DFT results

Within DFT-PBEsol, inverse perovskite Ba₃PbO is found to have a longitudinal acoustic velocity (polycrystalline average) of 3.365 km s⁻¹, a transverse wave speed c_T in a polycrystalline solid of 2.001 km s⁻¹ and a θ_D from the mean sound velocity of 208.5 K.
Within HISS, YZrCu2 (Fm-3m) (remark: doubtful) is found to have a longitudinal acoustic velocity (polycrystalline average) of 4.497 km s⁻¹, a transverse wave speed c_T in a polycrystalline solid of 2.306 km s⁻¹ and a θ_D from the mean sound velocity of 286.0 K.
tetragonal CoPdPt₂Ni₄Ge₂Si₂ (I4mm) was studied in DFT-PBEsol, where its longitudinal acoustic velocity (polycrystalline average) equals 5.220 km s⁻¹, its transverse wave speed c_T in a polycrystalline solid equals 2.404 km s⁻¹ and its θ_D from the mean sound velocity equals 347.1 K.
Within PET-MAD-S 1.6 (machine-learned potential), Ti6PtAl (Pm-3) is found to have a longitudinal acoustic velocity (polycrystalline average) of 5.218 km s⁻¹, a transverse wave speed c_T in a polycrystalline solid of 2.507 km s⁻¹ and a θ_D from the mean sound velocity of 331.2 K.
Within HISS, cubic TiMnRhPb (F4̄3m) is found to have a longitudinal acoustic velocity (polycrystalline average) of 5.401 km s⁻¹, a transverse wave speed c_T in a polycrystalline solid of 3.038 km s⁻¹ and a θ_D from the mean sound velocity of 406.2 K.
orthorhombic InGa₃Al₂N₆ (Pmm2) was studied in DFT-PBEsol, where its longitudinal acoustic velocity (polycrystalline average) equals 7.539 km s⁻¹, its transverse wave speed c_T in a polycrystalline solid equals 4.224 km s⁻¹ and its θ_D from the mean sound velocity equals 617.3 K.
Within DFT-PBEsol, monoclinic Fr₄AgAu₃S₄ (C2/m) is found to have a longitudinal acoustic velocity (polycrystalline average) of 1.607 km s⁻¹, a transverse wave speed c_T in a polycrystalline solid of 0.858 km s⁻¹ and a θ_D from the mean sound velocity of 87.87 K.
Within PET-OMAD-S (machine-learned potential), rhombohedral YAl₃ (R3̄m) is found to have a longitudinal acoustic velocity (polycrystalline average) of 6.564 km s⁻¹, a transverse wave speed c_T in a polycrystalline solid of 4.044 km s⁻¹ and a θ_D from the mean sound velocity of 499.1 K.
Within DFT-PBEsol, monoclinic CdZn₃SeTe₂S (Pm) is found to have a longitudinal acoustic velocity (polycrystalline average) of 3.954 km s⁻¹, a transverse wave speed c_T in a polycrystalline solid of 2.043 km s⁻¹ and a θ_D from the mean sound velocity of 231.0 K.
Within DFT-PBEsol, orthorhombic Zr₂Zn₃Ga (Pmm2) is found to have a longitudinal acoustic velocity (polycrystalline average) of 5.586 km s⁻¹, a transverse wave speed c_T in a polycrystalline solid of 3.350 km s⁻¹ and a θ_D from the mean sound velocity of 432.1 K.
triclinic AlIn₃P₂AsSb (P1) was studied in PET-OMat-S (machine-learned potential), where its longitudinal acoustic velocity (polycrystalline average) equals 4.425 km s⁻¹, its transverse wave speed c_T in a polycrystalline solid equals 2.488 km s⁻¹ and its θ_D from the mean sound velocity equals 272.1 K.
Within DFT-PBEsol, tetragonal LaTeF (P4/nmm) is found to have a longitudinal acoustic velocity (polycrystalline average) of 4.269 km s⁻¹, a transverse wave speed c_T in a polycrystalline solid of 2.346 km s⁻¹ and a θ_D from the mean sound velocity of 275.1 K.
Within DFT-r2SCAN, orthorhombic SiGe (Pmma) is found to have a longitudinal acoustic velocity (polycrystalline average) of 6.568 km s⁻¹, a transverse wave speed c_T in a polycrystalline solid of 4.003 km s⁻¹ and a θ_D from the mean sound velocity of 474.6 K.